bare (010)-oriented β-Ga₂O₃ surface, surface O atom (bonded to 3 Ga, and to Al of the adsorbate; 0.1 Å above the adsorbate-free surface's top heavy atom) beside reacted AlMe2(OiPr) (split into C4H10AlO (on Ga and O) and CH3 (on Ga)), surface coverage 0.73 nm⁻² by r2SCAN+rVV10 (remark: the surface is metastable, as it has a lower form; other products may be lower) => shortest bond length O-Ga 1.84 Å, longest bond length O-Ga 2.25 Å, bond length O-Al (to the adsorbate) 2.09 Å